* fluorinated wurtzite ZnO(10-10), with 11.9 F per nm², band of the symmetric Zn-F stretch of F bonded to two Zn (mixed with the skeletal bend at Zn bonded to two F and two O; 4 modes per cell), 1.3 nm² cell: GGA-PBEsol average bond length for the stretching mode 1.943 Å
* alpha-cristobalite SiO2 (101) surface carrying 4.9 × 10¹⁴ single silanols/cm², band of the O-H stretch of hydrogen-bonded OH bonded to Si (the lower in wavenumber of 2 such; one mode per cell) at the reacting site after the step O-H* + SiMe2(NMe2)2 → O-SiMe2(NMe2)* + HNMe2, 1.6 nm² cell: rev-vdW-DF2 (remark: the product may have lower forms) average bond length for the stretching mode 1.050 Å
* Ge(100)-(2×1)-H phase with all dimers doubly occupied as H–Ge–Ge–H, band of the symmetric N-C stretch of CH3 bonded to N (mixed with the rock of CH3 bonded to N; one mode per cell) at the reacting site after the step Ge-H* + SiMe3(NMe2) → Ge-NMe2* + SiHMe3, 1.3 nm² cell: rev-vdW-DF2 (remark: the product may have lower forms) average bond length for the stretching mode 1.457 Å
* hydroxylated α-Al2O3(0001), with 15.3 bridging OH per nm², band of the Al-O stretch of OH bonded to two Al (3 modes per cell) at the reacting site after the step O-H* + Hf(MeCp)2Me(OMe) → O-Hf(MeCp)2(OMe)* + CH4, 1.4 nm² cell: GGA-PBEsol (remark: the product may have lower forms) average bond length for the stretching mode 1.799 Å
* otherwise hydrogen-saturated 2×1 silicon (001) surface, band of the B-Cl stretch of Cl bonded to B (mixed with the Si-B stretch of B bonded to two Cl and Si; one mode per cell) at the reacting site after the step BCl3(g) → BCl2* + Cl* (at the two atoms of one dimer (bare Si and bare Si)), 2.4 nm² cell: r²SCAN+rVV10 (remark: the product may have lower forms) average bond length for the stretching mode 1.751 Å, interatomic force constant along the bond axis, from the Cartesian Hessian 16.9 eV/Å², participation of the named motion in the band 46 %
* clean AlN(10-10), band of the N-H stretch of NH bonded to three Al (one mode per cell) at the reacting site after the step N2H4(g) → N2H3* + H* (at two bonded surface atoms (bare Al and bare N)), 1.2 nm² cell: rev-vdW-DF2 (remark: the product may have lower forms) average bond length for the stretching mode 1.032 Å
* β-Si3N4(0001) with surface densities of 6.0 nm⁻² for NH2 and 6.0 nm⁻² for NH, band of the symmetric N-H stretch of hydrogen-bonded NH2 bonded to Si (the higher in wavenumber of 2 such; 2 modes per cell) at the reacting site after the step N-MoF5* + NH3 → N-MoF4(NH2)* + HF (earlier: MoF6 binds at N-H and loses F as HF; one surface proton had also moved), 1.5 nm² cell: r²SCAN+rVV10 (remark: the product may have lower forms) average bond length for the stretching mode 1.011 Å, interatomic force constant along the bond axis, from the Cartesian Hessian 42.0 eV/Å², hydrogen-bonded H···F separation 2.14 Å
* hydroxylated m-HfO2(001) with 7.6 bridging OH/nm², band of the O-H stretch of OH bonded to two Hf (one mode per cell) at the reacting site before the step O-H* + SiMe3(NMe2) → O-SiMe3* + HNMe2, 1.1 nm² cell: r²SCAN+rVV10 average bond length for the stretching mode 0.961 Å, interatomic force constant along the bond axis, from the Cartesian Hessian 49.6 eV/Å²
* (2×1)-reconstructed Si0.5Ge0.5(100) surface with each dimer atom capped by a single H, band of the Ge-H stretch of GeH bonded to three Si (one mode per cell) at the reacting site before the step Si-H* + MoO2Cl2 → Si-MoO2Cl* + HCl, 1.2 nm² cell: r²SCAN+rVV10 (remark: one random arrangement of the alloy) average bond length for the stretching mode 1.539 Å, interatomic force constant along the bond axis, from the Cartesian Hessian 15.0 eV/Å²
* hydroxylated monoclinic ZrO2(-111) with terminal OH, bridging OH and H2O densities of 2.3, 2.3 and 2.3 nm⁻² respectively, band of the O-H stretch of hydrogen-bonded OH2 bonded to Zr (3 modes per cell), 1.3 nm² cell: r²SCAN+rVV10 average bond length for the stretching mode 1.009 Å, interatomic force constant along the bond axis, from the Cartesian Hessian 30.4 eV/Å², hydrogen-bonded H···O separation 1.65 Å
* 4H-SiC(0001), with one H on each top Si atom, band of the antisymmetric Si-C stretch of CH3 bonded to Si (mixed with the rock of CH3 bonded to Si; 2 modes per cell) at the reacting site after the step Si-H* + SiMe3(NMe2) → Si-SiMe3* + HNMe2, 1.0 nm² cell: rev-vdW-DF2 (remark: the product may have lower forms) average bond length for the stretching mode 1.894 Å
* adsorbate-free Ru(0001), band of the symmetric N-H stretch of NH2 bonded to two Ru (one mode per cell) at the reacting site after the step NH3 → NH2* + H* (NH3 dissociates at a bond to H), 1.0 nm² cell: GGA-PBEsol (remark: the product may have lower forms) average bond length for the stretching mode 1.027 Å